B3 Mo3 Rh1 in No. 63 by DFT-r2SCAN → L* (CIELAB colour) 82, a* 2, CIELAB b* (+ yellow, − blue) 5, CIE 1976 a,b chroma 5
Br6 Cs1 Na1 Pu1 in No. 163 by r2SCAN+rVV10 → net spin moment 0.4 μB per atom
Al2 Mg2 Po5 in No. 164 by r2SCAN+rVV10 → Vzz at the Mg nucleus 0.081 ×10²¹ V/m², Mg quadrupolar asymmetry parameter ηQ 0.00, Mg quadrupolar coupling constant CQ (absolute value) 0.390 MHz, highest NQR transition frequency for Mg 0.117 MHz, Vzz at the Al nucleus -1.82 ×10²¹ V/m², Al quadrupolar asymmetry parameter ηQ 0.00
Np2 Se6 Tl3 V1 in No. 12 by r2SCAN+rVV10 → net spin moment 0.8 μB per atom
B1 Ca2 Pt6 Zn1 in No. 166 by DFT-r2SCAN → ħω_p 3.98 eV, square root of the mean-square Fermi velocity 5.82 ×10⁵ m/s, ρλ 18.4 ×10⁻¹⁶ Ω m², minimum plasma energy ħω_p 3.39 eV, highest plasma frequency ωp in any direction 4.25 eV, ρ × λ (best axis) 16.3 ×10⁻¹⁶ Ω m²
MgHfIrPt in I-4m2, 193Ir Mössbauer spectrum by DFT-r2SCAN → δ(Ir) relative to metallic Ir 0.69 mm/s
hcp Xe in P63/mmc by r2SCAN+rVV10 → first-order pressure coefficient of the electronic gap 124 meV/GPa, calculated bandgap volume deformation potential αV -0.52 eV, calculated derivative of the smallest direct gap with respect to ln V -0.52 eV, inverse volume compressibility 4.2 GPa [experiment: Xe (solid, Fm-3m): bulk modulus = 3.6 GPa (low-temperature solid)]
NaSr3TaS6 in R-3c by DFT-r2SCAN → mean atoms-in-molecules (AIM) charge on Na 0.86 e, mean atoms-in-molecules (AIM) charge on Sr 1.56 e, mean atoms-in-molecules (AIM) charge on Ta 2.26 e, mean atoms-in-molecules (AIM) charge on S -1.30 e